Relaxed structures from a DFT study of these cases:
- a 2-atom W cluster on bare monoclinic WO3(001)
- a single W adatom on bare monoclinic WO3(001)
- a 3-atom W cluster on bare monoclinic WO3(001)
- a 4-atom W cluster on bare monoclinic WO3(001)
- a 5-atom W cluster on bare monoclinic WO3(001)
- a 6-atom W cluster on bare monoclinic WO3(001)

They can include metastable forms and reference structures, such as a clean host or a free molecule. Learned potentials proposed many of the starting structures, and made any amorphous part.

A slab (O96W35, net moment 1.9 μB), relaxed in r2SCAN+rVV10 with the first 64 atoms held:
131
Lattice="10.4162 0 0 -0.0416 10.4161 0 0 0 34.3" pbc="T T F"
O 4.424 1.112 2
O 9.318 1.441 2.007
O 9.612 6.32 2
O 4.089 6.649 2.007
W 4.149 1.048 3.661
W 9.276 1.123 3.662
O 8.126 4.812 3.746
O 2.88 4.854 3.699
W 4.048 6.331 3.662
W 9.336 6.256 3.661
O 2.897 10.02 3.746
O 8.067 10.062 3.699
O 2.665 2.281 3.782
O 5.56 5.126 3.781
O 7.852 7.489 3.782
O 0.332 10.335 3.781
O 7.857 2.3 4.171
O 0.109 2.528 4.24
O 5.28 2.56 4.194
O 0.368 5.108 4.168
O 2.628 7.508 4.171
O 5.297 7.736 4.24
O 0.051 7.768 4.194
O 5.555 10.316 4.168
W 1.564 3.659 4.407
W 6.673 3.763 4.408
W 6.751 8.867 4.407
W 1.444 8.971 4.408
O 9.296 0.739 5.964
O 3.805 1.02 5.976
O 4.067 5.947 5.964
O 8.992 6.228 5.976
O 1.916 3.687 6.095
O 6.723 4.072 6.104
O 7.103 8.895 6.095
O 1.494 9.28 6.104
W 4.214 0.994 7.665
W 9.344 1.102 7.664
O 0.459 2.131 7.727
O 5.624 2.179 7.666
O 8.207 2.538 7.728
O 0.05 4.708 7.725
W 9.402 6.202 7.665
W 4.115 6.31 7.664
O 5.646 7.339 7.727
O 0.395 7.387 7.666
O 2.978 7.746 7.728
O 5.237 9.916 7.725
O 3.039 2.491 8.233
O 5.211 4.751 8.222
O 2.626 5.152 8.223
O 8.226 7.699 8.233
O -0.018 9.959 8.222
O 7.813 10.36 8.223
W 1.601 3.622 8.293
W 6.707 3.694 8.293
O 7.883 5.107 8.284
W 6.788 8.83 8.293
W 1.478 8.902 8.293
O 2.654 10.315 8.284
O 4.554 1.029 9.857
O 9.432 1.367 9.868
O 9.741 6.237 9.857
O 4.203 6.575 9.868
O 6.72 3.294 9.983
O 1.218 3.576 10.006
O 1.506 8.499 9.988
O 6.402 8.78 10.002
O 3.072 4.697 11.525
W 4.189 6.179 11.55
W 9.416 0.949 11.584
W 4.235 1.024 11.562
W 9.406 6.234 11.558
O 8.213 9.905 11.555
O 2.718 2.111 11.692
O 8.305 4.707 11.664
O 5.698 5.098 11.7
O 7.894 7.33 11.682
O 3.085 9.894 11.708
O 0.48 10.268 11.733
O 7.935 2.128 12.044
O 2.692 7.27 12.041
O 5.296 2.493 12.099
W 1.573 3.611 12.075
O 0.489 5.106 12.065
O 0.07 7.696 12.134
O 5.282 7.675 12.139
W 6.744 8.798 12.135
O 5.677 10.31 12.096
O 0.154 2.462 12.168
W 6.835 3.608 12.198
W 1.624 8.788 12.218
O 9.311 0.646 13.616
O 3.95 0.915 13.771
O 4.147 5.872 13.787
O 9.061 6.08 13.752
O 1.999 3.785 13.865
O 6.83 3.877 13.931
O 6.987 8.735 13.939
O 1.768 8.904 13.98
O 0.553 2.159 15.031
W 9.269 1.16 15.32
W 9.29 6.134 15.448
W 4.174 1.047 15.461
W 4.16 6.104 15.487
O 0.151 9.866 15.524
O 7.675 0.057 15.675
O 5.687 2.079 15.717
W 1.564 3.608 15.743
O 8.362 2.641 15.798
O 0.032 4.675 15.796
O 0.522 7.14 15.763
O 5.677 7.261 15.81
O 3.146 7.646 15.875
O 8.531 7.816 15.911
W 6.608 8.858 15.917
O 3.148 2.498 15.954
O 5.067 9.877 16.003
O 5.218 4.728 16.141
O 2.661 5.102 16.105
O 2.573 0.022 16.153
O 7.877 5.218 16.17
W 1.553 8.61 16.162
W 6.74 3.618 16.256
W 0.925 0.914 16.942
W 9.169 9.505 16.959
O 1.106 2.725 17.459
O 7.213 8.93 17.621
O 6.77 3.363 17.926
O 1.896 8.35 18.013
W 0.552 9.566 18.576

A slab (O96W35, net moment 1 μB), relaxed in r2SCAN+rVV10 with the first 64 atoms held:
131
Lattice="10.4162 0 0 -0.0416 10.4161 0 0 0 34.3" pbc="T T F"
O 4.424 1.112 2
O 9.318 1.441 2.007
O 9.612 6.32 2
O 4.089 6.649 2.007
W 4.149 1.048 3.661
W 9.276 1.123 3.662
O 8.126 4.812 3.746
O 2.88 4.854 3.699
W 4.048 6.331 3.662
W 9.336 6.256 3.661
O 2.897 10.02 3.746
O 8.067 10.062 3.699
O 2.665 2.281 3.782
O 5.56 5.126 3.781
O 7.852 7.489 3.782
O 0.332 10.335 3.781
O 7.857 2.3 4.171
O 0.109 2.528 4.24
O 5.28 2.56 4.194
O 0.368 5.108 4.168
O 2.628 7.508 4.171
O 5.297 7.736 4.24
O 0.051 7.768 4.194
O 5.555 10.316 4.168
W 1.564 3.659 4.407
W 6.673 3.763 4.408
W 6.751 8.867 4.407
W 1.444 8.971 4.408
O 9.296 0.739 5.964
O 3.805 1.02 5.976
O 4.067 5.947 5.964
O 8.992 6.228 5.976
O 1.916 3.687 6.095
O 6.723 4.072 6.104
O 7.103 8.895 6.095
O 1.494 9.28 6.104
W 4.214 0.994 7.665
W 9.344 1.102 7.664
O 0.459 2.131 7.727
O 5.624 2.179 7.666
O 8.207 2.538 7.728
O 0.05 4.708 7.725
W 9.402 6.202 7.665
W 4.115 6.31 7.664
O 5.646 7.339 7.727
O 0.395 7.387 7.666
O 2.978 7.746 7.728
O 5.237 9.916 7.725
O 3.039 2.491 8.233
O 5.211 4.751 8.222
O 2.626 5.152 8.223
O 8.226 7.699 8.233
O -0.018 9.959 8.222
O 7.813 10.36 8.223
W 1.601 3.622 8.293
W 6.707 3.694 8.293
O 7.883 5.107 8.284
W 6.788 8.83 8.293
W 1.478 8.902 8.293
O 2.654 10.315 8.284
O 4.554 1.029 9.857
O 9.432 1.367 9.868
O 9.741 6.237 9.857
O 4.203 6.575 9.868
O 6.725 3.298 9.997
O 1.216 3.576 10.028
O 1.512 8.509 10.008
O 6.404 8.78 10.023
O 3.09 4.686 11.532
W 4.198 6.174 11.544
O 8.227 9.9 11.548
W 9.421 0.949 11.575
W 4.238 1.026 11.557
W 9.407 6.232 11.552
O 2.709 2.1 11.701
O 8.323 4.699 11.658
O 5.718 5.11 11.686
O 7.889 7.317 11.69
O 3.101 9.893 11.716
O 0.493 10.28 11.733
O 7.932 2.115 12.043
W 1.562 3.61 12.02
O 2.688 7.256 12.034
O 5.288 2.504 12.088
O 0.502 5.12 12.052
O 0.066 7.702 12.13
O 5.272 7.683 12.138
W 6.738 8.802 12.088
O 5.688 10.327 12.083
O 0.139 2.466 12.166
W 6.838 3.603 12.165
W 1.627 8.78 12.178
O 9.303 0.625 13.611
O 9.097 6.035 13.74
O 3.979 0.927 13.774
O 1.976 3.795 13.849
O 4.154 5.853 13.77
O 6.829 3.88 13.902
O 6.98 8.755 13.912
O 1.776 8.897 13.954
O 0.555 2.15 15.025
W 9.269 1.149 15.305
W 9.322 6.13 15.432
W 4.192 1.051 15.465
W 4.172 6.101 15.469
O 0.19 9.904 15.495
O 7.676 0.07 15.683
O 5.699 2.086 15.733
W 1.577 3.606 15.693
O 0.562 7.119 15.716
O 8.361 2.65 15.752
O 0.046 4.662 15.833
O 5.706 7.242 15.768
O 3.182 7.65 15.83
O 8.594 7.841 15.82
O 3.162 2.51 15.95
W 6.62 8.849 15.867
O 5.091 9.878 15.981
O 2.598 0.034 16.145
O 5.231 4.731 16.141
O 2.674 5.105 16.07
W 1.57 8.613 16.1
W 6.765 3.628 16.239
O 7.895 5.237 16.157
W 0.94 0.91 16.931
W 9.196 9.483 16.915
O 1.112 2.699 17.442
O 7.26 8.863 17.566
O 6.813 3.374 17.909
O 1.928 8.336 17.954
W 0.582 9.529 18.54

A slab (O96W35, net moment 1.5 μB), relaxed in r2SCAN+rVV10 with the first 64 atoms held:
131
Lattice="10.4162 0 0 -0.0416 10.4161 0 0 0 34.3" pbc="T T F"
O 4.424 1.112 2
O 9.318 1.441 2.007
O 9.612 6.32 2
O 4.089 6.649 2.007
W 4.149 1.048 3.661
W 9.276 1.123 3.662
O 8.126 4.812 3.746
O 2.88 4.854 3.699
W 4.048 6.331 3.662
W 9.336 6.256 3.661
O 2.897 10.02 3.746
O 8.067 10.062 3.699
O 2.665 2.281 3.782
O 5.56 5.126 3.781
O 7.852 7.489 3.782
O 0.332 10.335 3.781
O 7.857 2.3 4.171
O 0.109 2.528 4.24
O 5.28 2.56 4.194
O 0.368 5.108 4.168
O 2.628 7.508 4.171
O 5.297 7.736 4.24
O 0.051 7.768 4.194
O 5.555 10.316 4.168
W 1.564 3.659 4.407
W 6.673 3.763 4.408
W 6.751 8.867 4.407
W 1.444 8.971 4.408
O 9.296 0.739 5.964
O 3.805 1.02 5.976
O 4.067 5.947 5.964
O 8.992 6.228 5.976
O 1.916 3.687 6.095
O 6.723 4.072 6.104
O 7.103 8.895 6.095
O 1.494 9.28 6.104
W 4.214 0.994 7.665
W 9.344 1.102 7.664
O 0.459 2.131 7.727
O 5.624 2.179 7.666
O 8.207 2.538 7.728
O 0.05 4.708 7.725
W 9.402 6.202 7.665
W 4.115 6.31 7.664
O 5.646 7.339 7.727
O 0.395 7.387 7.666
O 2.978 7.746 7.728
O 5.237 9.916 7.725
O 3.039 2.491 8.233
O 5.211 4.751 8.222
O 2.626 5.152 8.223
O 8.226 7.699 8.233
O -0.018 9.959 8.222
O 7.813 10.36 8.223
W 1.601 3.622 8.293
W 6.707 3.694 8.293
O 7.883 5.107 8.284
W 6.788 8.83 8.293
W 1.478 8.902 8.293
O 2.654 10.315 8.284
O 4.554 1.029 9.857
O 9.432 1.367 9.868
O 9.741 6.237 9.857
O 4.203 6.575 9.868
O 6.731 3.261 9.987
O 1.156 3.595 10.01
O 1.498 8.504 10.004
O 6.355 8.805 9.997
W 9.389 0.944 11.542
W 4.196 1.052 11.543
O 2.695 2.144 11.527
O 2.994 4.718 11.515
W 4.195 6.144 11.539
O 7.896 7.37 11.533
O 8.18 9.941 11.52
O 8.29 4.708 11.637
O 5.685 5.043 11.628
W 9.372 6.278 11.563
O 3.048 9.904 11.602
O 0.429 10.267 11.799
W 1.511 3.6 12.038
O 7.945 2.098 12.077
O 5.296 2.467 12.141
O 0.439 5.078 12.141
O 2.738 7.293 12.116
O 0.104 7.69 12.142
W 6.716 8.805 12.134
O 0.106 2.417 12.177
W 6.857 3.602 12.175
O 5.32 7.589 12.216
W 1.651 8.799 12.199
O 5.591 10.277 12.166
O 3.542 0.975 13.642
O 4.134 5.519 13.655
O 8.856 6.237 13.675
O 9.157 0.582 13.762
O 1.945 3.484 13.844
O 7.215 8.78 13.832
O 6.92 3.905 13.903
O 1.851 9.08 13.956
O 10.353 4.495 15.145
O 5.554 7.243 15.134
O 0.625 7.366 15.193
W 4.057 0.975 15.272
W 4.207 5.941 15.316
O 5.394 10.071 15.294
O 5.41 2.232 15.365
W 8.918 5.79 15.369
W 9.261 0.75 15.454
O 0.237 1.934 15.693
W 1.44 3.358 15.723
O 2.553 5.138 15.837
O 3.265 7.51 15.911
O 0.148 9.8 15.884
O 7.973 1.956 15.953
W 6.408 8.664 15.953
O 2.912 2.292 16.078
W 1.831 8.663 16.115
O 5.258 4.744 16.192
O 2.972 10.168 16.185
W 6.6 3.291 16.34
O 7.766 7.19 16.283
W 9.505 8.132 16.336
O 8.133 9.698 16.294
O 7.924 4.612 16.422
W 0.795 5.955 16.628
O 1.045 4.046 17.371
O 5.787 8.648 17.531
O 6.33 2.896 17.96
O 1.769 8.939 18.007
W 0.412 7.666 18.283

A slab (O96W35, net moment 1 μB), relaxed in r2SCAN+rVV10 with the first 64 atoms held:
131
Lattice="10.4162 0 0 -0.0416 10.4161 0 0 0 34.3" pbc="T T F"
O 4.424 1.112 2
O 9.318 1.441 2.007
O 9.612 6.32 2
O 4.089 6.649 2.007
W 4.149 1.048 3.661
W 9.276 1.123 3.662
O 8.126 4.812 3.746
O 2.88 4.854 3.699
W 4.048 6.331 3.662
W 9.336 6.256 3.661
O 2.897 10.02 3.746
O 8.067 10.062 3.699
O 2.665 2.281 3.782
O 5.56 5.126 3.781
O 7.852 7.489 3.782
O 0.332 10.335 3.781
O 7.857 2.3 4.171
O 0.109 2.528 4.24
O 5.28 2.56 4.194
O 0.368 5.108 4.168
O 2.628 7.508 4.171
O 5.297 7.736 4.24
O 0.051 7.768 4.194
O 5.555 10.316 4.168
W 1.564 3.659 4.407
W 6.673 3.763 4.408
W 6.751 8.867 4.407
W 1.444 8.971 4.408
O 9.296 0.739 5.964
O 3.805 1.02 5.976
O 4.067 5.947 5.964
O 8.992 6.228 5.976
O 1.916 3.687 6.095
O 6.723 4.072 6.104
O 7.103 8.895 6.095
O 1.494 9.28 6.104
W 4.214 0.994 7.665
W 9.344 1.102 7.664
O 0.459 2.131 7.727
O 5.624 2.179 7.666
O 8.207 2.538 7.728
O 0.05 4.708 7.725
W 9.402 6.202 7.665
W 4.115 6.31 7.664
O 5.646 7.339 7.727
O 0.395 7.387 7.666
O 2.978 7.746 7.728
O 5.237 9.916 7.725
O 3.039 2.491 8.233
O 5.211 4.751 8.222
O 2.626 5.152 8.223
O 8.226 7.699 8.233
O -0.018 9.959 8.222
O 7.813 10.36 8.223
W 1.601 3.622 8.293
W 6.707 3.694 8.293
O 7.883 5.107 8.284
W 6.788 8.83 8.293
W 1.478 8.902 8.293
O 2.654 10.315 8.284
O 4.554 1.029 9.857
O 9.432 1.367 9.868
O 9.741 6.237 9.857
O 4.203 6.575 9.868
O 6.744 3.311 10.018
O 1.22 3.603 10.024
O 1.499 8.508 10.009
O 6.361 8.795 10.022
W 4.286 0.978 11.595
W 9.374 1.034 11.564
O 2.695 2.115 11.583
O 3.104 4.709 11.63
W 4.134 6.234 11.565
W 9.477 6.177 11.567
O 7.898 7.254 11.595
O 8.259 9.909 11.568
O 8.357 4.658 11.673
O 5.723 5.129 11.716
O 3.056 9.877 11.682
O 0.456 10.327 11.738
W 6.794 8.732 11.912
O 7.914 2.089 12.082
O 5.299 2.523 12.097
W 1.618 3.526 12.079
W 6.802 3.663 12.102
O 0.529 5.094 12.099
O 2.688 7.295 12.083
O 0.045 7.712 12.052
O 5.305 7.687 12.149
W 1.553 8.855 12.139
O 5.682 10.309 12.081
O 0.108 2.458 12.199
O 3.776 0.988 13.626
O 9.331 0.566 13.776
O 4.338 5.977 13.781
O 9.074 6.206 13.785
O 7.223 8.691 13.808
O 1.987 3.547 13.875
O 6.957 3.943 13.911
O 1.491 8.95 13.931
O 5.37 9.892 15.232
W 4.361 0.993 15.304
O 5.788 2.118 15.292
W 9.462 0.902 15.454
O 0.516 2.038 15.539
W 4.261 6.188 15.479
W 9.348 6.172 15.487
O 0.158 4.708 15.564
W 6.893 8.789 15.557
O 3.076 7.648 15.654
O 8.381 2.387 15.784
W 1.598 3.63 15.828
O 2.694 10.295 15.818
W 6.882 3.593 15.859
O 3.294 2.508 15.978
O 5.423 4.787 16.018
O 2.812 5.118 15.966
O 0.432 7.247 16.008
O 8.314 7.647 16.011
W 1.563 8.731 16.038
O 5.661 7.436 16.052
O 0.043 9.91 16.136
O 7.846 10.257 16.164
O 8.115 5.037 16.268
O 6.515 2.948 17.643
O 1.605 3.367 17.633
W 3.538 10.248 17.682
O 1.99 8.862 17.802
W 3.26 2.124 17.93
O 5.3 10.179 18.391
W 5.501 1.646 18.522

A slab (O96W35, net moment 1.5 μB), relaxed in r2SCAN+rVV10 with the first 64 atoms held:
131
Lattice="10.4162 0 0 -0.0416 10.4161 0 0 0 34.3" pbc="T T F"
O 4.424 1.112 2
O 9.318 1.441 2.007
O 9.612 6.32 2
O 4.089 6.649 2.007
W 4.149 1.048 3.661
W 9.276 1.123 3.662
O 8.126 4.812 3.746
O 2.88 4.854 3.699
W 4.048 6.331 3.662
W 9.336 6.256 3.661
O 2.897 10.02 3.746
O 8.067 10.062 3.699
O 2.665 2.281 3.782
O 5.56 5.126 3.781
O 7.852 7.489 3.782
O 0.332 10.335 3.781
O 7.857 2.3 4.171
O 0.109 2.528 4.24
O 5.28 2.56 4.194
O 0.368 5.108 4.168
O 2.628 7.508 4.171
O 5.297 7.736 4.24
O 0.051 7.768 4.194
O 5.555 10.316 4.168
W 1.564 3.659 4.407
W 6.673 3.763 4.408
W 6.751 8.867 4.407
W 1.444 8.971 4.408
O 9.296 0.739 5.964
O 3.805 1.02 5.976
O 4.067 5.947 5.964
O 8.992 6.228 5.976
O 1.916 3.687 6.095
O 6.723 4.072 6.104
O 7.103 8.895 6.095
O 1.494 9.28 6.104
W 4.214 0.994 7.665
W 9.344 1.102 7.664
O 0.459 2.131 7.727
O 5.624 2.179 7.666
O 8.207 2.538 7.728
O 0.05 4.708 7.725
W 9.402 6.202 7.665
W 4.115 6.31 7.664
O 5.646 7.339 7.727
O 0.395 7.387 7.666
O 2.978 7.746 7.728
O 5.237 9.916 7.725
O 3.039 2.491 8.233
O 5.211 4.751 8.222
O 2.626 5.152 8.223
O 8.226 7.699 8.233
O -0.018 9.959 8.222
O 7.813 10.36 8.223
W 1.601 3.622 8.293
W 6.707 3.694 8.293
O 7.883 5.107 8.284
W 6.788 8.83 8.293
W 1.478 8.902 8.293
O 2.654 10.315 8.284
O 4.554 1.029 9.857
O 9.432 1.367 9.868
O 9.741 6.237 9.857
O 4.203 6.575 9.868
O 6.741 3.273 10.018
O 1.114 3.641 9.996
O 1.502 8.473 10.007
O 6.392 8.792 10.035
O 2.627 2.118 11.32
W 4.096 1.055 11.525
O 3.023 4.716 11.458
W 4.183 6.165 11.545
W 9.449 0.928 11.57
W 9.376 6.232 11.56
O 3.083 9.881 11.601
O 8.201 9.93 11.589
O 0.485 10.26 11.596
O 8.299 4.688 11.657
O 5.679 5.079 11.709
O 7.906 7.317 11.699
W 6.82 3.538 12.045
W 1.528 3.607 11.986
W 6.657 8.854 12.041
O 7.92 2.08 12.119
O 5.247 2.521 12.078
O 2.662 7.27 12.061
O 5.237 7.638 12.141
W 1.601 8.758 12.107
O 0.107 2.429 12.176
O 0.463 5.104 12.158
O 0.055 7.698 12.196
O 5.604 10.321 12.158
O 3.518 1.27 13.544
O 2.26 3.421 13.632
O 9.497 0.389 13.688
O 3.905 5.831 13.8
O 6.825 3.879 13.862
O 9.085 5.949 13.901
O 6.93 8.646 13.896
O 1.85 9.211 13.85
O 5.499 1.905 14.927
W 3.649 2.748 14.948
W 2.963 0.194 14.988
O 1.14 1.199 14.969
O 4.671 9.788 15.047
O 8.313 2.157 15.158
W 9.587 0.466 15.45
W 4.005 5.803 15.523
W 9.218 5.723 15.596
W 6.954 3.148 15.669
O 10.328 4.178 15.733
O 5.397 6.989 15.738
W 6.71 8.46 15.729
O 5.026 4.168 15.832
O 2.609 4.331 15.836
O 7.985 10.007 15.884
O 0.056 9.35 16.047
O 8.021 7.228 16.102
W 1.29 2.846 16.191
O 0.171 6.738 16.239
O 2.785 7.018 16.29
W 5.328 0.655 16.449
O 7.791 4.622 16.373
O 10.157 1.681 16.771
W 1.313 8.141 16.819
O 2.461 9.712 16.88
O 6.495 2.111 17.136
O 5.911 9.432 17.204
W 3.057 1.139 17.276
O 1.933 2.67 17.919
O 1.069 8.014 18.481

A slab (O96W35, net moment 0.8 μB), relaxed in PBEsol with the first 64 atoms held:
131
Lattice="10.4162 0 0 -0.0416 10.4161 0 0 0 34.3" pbc="T T F"
O 4.424 1.112 2
O 9.318 1.441 2.007
O 9.612 6.32 2
O 4.089 6.649 2.007
W 4.149 1.048 3.661
W 9.276 1.123 3.662
O 8.126 4.812 3.746
O 2.88 4.854 3.699
W 4.048 6.331 3.662
W 9.336 6.256 3.661
O 2.897 10.02 3.746
O 8.067 10.062 3.699
O 2.665 2.281 3.782
O 5.56 5.126 3.781
O 7.852 7.489 3.782
O 0.332 10.335 3.781
O 7.857 2.3 4.171
O 0.109 2.528 4.24
O 5.28 2.56 4.194
O 0.368 5.108 4.168
O 2.628 7.508 4.171
O 5.297 7.736 4.24
O 0.051 7.768 4.194
O 5.555 10.316 4.168
W 1.564 3.659 4.407
W 6.673 3.763 4.408
W 6.751 8.867 4.407
W 1.444 8.971 4.408
O 9.296 0.739 5.964
O 3.805 1.02 5.976
O 4.067 5.947 5.964
O 8.992 6.228 5.976
O 1.916 3.687 6.095
O 6.723 4.072 6.104
O 7.103 8.895 6.095
O 1.494 9.28 6.104
W 4.214 0.994 7.665
W 9.344 1.102 7.664
O 0.459 2.131 7.727
O 5.624 2.179 7.666
O 8.207 2.538 7.728
O 0.05 4.708 7.725
W 9.402 6.202 7.665
W 4.115 6.31 7.664
O 5.646 7.339 7.727
O 0.395 7.387 7.666
O 2.978 7.746 7.728
O 5.237 9.916 7.725
O 3.039 2.491 8.233
O 5.211 4.751 8.222
O 2.626 5.152 8.223
O 8.226 7.699 8.233
O -0.018 9.959 8.222
O 7.813 10.36 8.223
W 1.601 3.622 8.293
W 6.707 3.694 8.293
O 7.883 5.107 8.284
W 6.788 8.83 8.293
W 1.478 8.902 8.293
O 2.654 10.315 8.284
O 4.554 1.029 9.857
O 9.432 1.367 9.868
O 9.741 6.237 9.857
O 4.203 6.575 9.868
O 6.719 3.334 10.011
O 1.256 3.567 10.044
O 1.509 8.548 10.025
O 6.446 8.775 10.04
W 4.288 1.007 11.574
W 9.389 1.006 11.593
O 3.099 4.703 11.575
W 4.171 6.225 11.563
W 9.456 6.211 11.569
O 8.238 9.912 11.596
O 8.317 4.718 11.691
O 5.704 5.134 11.743
O 2.734 2.104 11.77
O 7.913 7.32 11.759
O 3.098 9.914 11.752
O 0.477 10.299 11.791
O 7.923 2.143 12.008
W 1.606 3.587 12.027
O 0.517 5.117 12.037
O 2.686 7.29 12.027
O 5.295 2.51 12.082
O 0.075 7.705 12.12
O 5.282 7.699 12.13
W 6.781 8.78 12.099
O 5.705 10.328 12.069
O 0.142 2.477 12.16
W 6.812 3.652 12.178
W 1.6 8.831 12.186
O 9.27 0.709 13.63
O 4.057 0.926 13.81
O 4.144 5.93 13.796
O 9.16 6.034 13.764
O 1.94 3.818 13.879
O 6.828 3.856 13.928
O 6.947 8.771 13.951
O 1.751 8.891 13.977
O 0.514 2.197 15.081
W 9.251 1.184 15.339
W 4.206 1.059 15.512
W 4.16 6.141 15.505
W 9.338 6.136 15.468
O 0.184 9.949 15.497
O 7.677 0.093 15.72
W 1.585 3.624 15.723
O 5.698 2.104 15.832
O 8.341 2.666 15.849
O 0.555 7.138 15.756
O 8.596 7.856 15.841
O 3.163 2.534 15.941
O 0.052 4.685 15.917
O 5.688 7.265 15.86
O 3.165 7.684 15.864
W 6.633 8.859 15.901
O 5.099 9.894 16.042
O 5.224 4.751 16.137
O 2.677 5.13 16.104
W 1.553 8.65 16.108
O 2.591 0.066 16.169
O 7.884 5.255 16.168
W 6.754 3.661 16.298
W 9.188 9.495 16.918
W 0.931 0.931 16.951
O 1.139 2.698 17.491
O 7.308 8.893 17.607
O 6.786 3.466 17.983
O 1.902 8.368 17.975
W 0.565 9.547 18.558

A slab (O96W35, net moment 0.8 μB), relaxed in rev-vdW-DF2 with the first 64 atoms held:
131
Lattice="10.4162 0 0 -0.0416 10.4161 0 0 0 34.3" pbc="T T F"
O 4.424 1.112 2
O 9.318 1.441 2.007
O 9.612 6.32 2
O 4.089 6.649 2.007
W 4.149 1.048 3.661
W 9.276 1.123 3.662
O 8.126 4.812 3.746
O 2.88 4.854 3.699
W 4.048 6.331 3.662
W 9.336 6.256 3.661
O 2.897 10.02 3.746
O 8.067 10.062 3.699
O 2.665 2.281 3.782
O 5.56 5.126 3.781
O 7.852 7.489 3.782
O 0.332 10.335 3.781
O 7.857 2.3 4.171
O 0.109 2.528 4.24
O 5.28 2.56 4.194
O 0.368 5.108 4.168
O 2.628 7.508 4.171
O 5.297 7.736 4.24
O 0.051 7.768 4.194
O 5.555 10.316 4.168
W 1.564 3.659 4.407
W 6.673 3.763 4.408
W 6.751 8.867 4.407
W 1.444 8.971 4.408
O 9.296 0.739 5.964
O 3.805 1.02 5.976
O 4.067 5.947 5.964
O 8.992 6.228 5.976
O 1.916 3.687 6.095
O 6.723 4.072 6.104
O 7.103 8.895 6.095
O 1.494 9.28 6.104
W 4.214 0.994 7.665
W 9.344 1.102 7.664
O 0.459 2.131 7.727
O 5.624 2.179 7.666
O 8.207 2.538 7.728
O 0.05 4.708 7.725
W 9.402 6.202 7.665
W 4.115 6.31 7.664
O 5.646 7.339 7.727
O 0.395 7.387 7.666
O 2.978 7.746 7.728
O 5.237 9.916 7.725
O 3.039 2.491 8.233
O 5.211 4.751 8.222
O 2.626 5.152 8.223
O 8.226 7.699 8.233
O -0.018 9.959 8.222
O 7.813 10.36 8.223
W 1.601 3.622 8.293
W 6.707 3.694 8.293
O 7.883 5.107 8.284
W 6.788 8.83 8.293
W 1.478 8.902 8.293
O 2.654 10.315 8.284
O 4.554 1.029 9.857
O 9.432 1.367 9.868
O 9.741 6.237 9.857
O 4.203 6.575 9.868
O 6.723 3.301 10.012
O 1.225 3.569 10.046
O 1.511 8.514 10.024
O 6.414 8.777 10.041
W 4.263 1.004 11.576
W 9.409 0.971 11.592
O 3.127 4.656 11.553
W 4.189 6.193 11.562
W 9.431 6.211 11.571
O 8.265 9.868 11.572
O 2.691 2.06 11.748
O 8.354 4.665 11.685
O 5.745 5.144 11.72
O 7.87 7.278 11.734
O 3.132 9.861 11.736
O 0.519 10.311 11.77
W 1.59 3.593 12.042
O 7.905 2.086 12.056
O 5.261 2.526 12.108
O 0.54 5.142 12.065
O 2.662 7.229 12.058
O 0.041 7.723 12.149
W 6.764 8.784 12.116
O 5.73 10.351 12.096
O 0.115 2.489 12.198
W 6.824 3.618 12.193
O 5.252 7.708 12.169
W 1.615 8.795 12.203
O 9.302 0.619 13.65
O 4.003 0.9 13.82
O 4.172 5.842 13.815
O 9.108 6.024 13.779
O 1.978 3.799 13.89
O 6.833 3.873 13.942
O 6.983 8.749 13.961
O 1.772 8.899 13.991
O 0.575 2.131 15.087
W 9.28 1.138 15.353
W 4.21 1.031 15.524
W 4.189 6.089 15.526
W 9.335 6.115 15.485
O 0.199 9.902 15.568
W 1.598 3.595 15.745
O 7.681 0.078 15.762
O 5.733 2.056 15.807
O 8.385 2.656 15.809
O 0.579 7.1 15.766
O 0.046 4.639 15.894
O 5.735 7.211 15.852
O 3.208 7.659 15.873
O 8.613 7.841 15.885
W 6.646 8.83 15.932
O 3.197 2.52 15.995
O 5.095 9.845 16.045
O 2.677 5.114 16.144
O 2.609 0.035 16.231
O 5.231 4.696 16.211
O 7.892 5.234 16.234
W 1.587 8.606 16.156
W 6.783 3.612 16.331
W 0.943 0.904 17.024
W 9.198 9.472 17.002
O 1.132 2.694 17.528
O 7.282 8.864 17.658
O 6.836 3.354 18.014
O 1.923 8.304 18.022
W 0.586 9.506 18.636
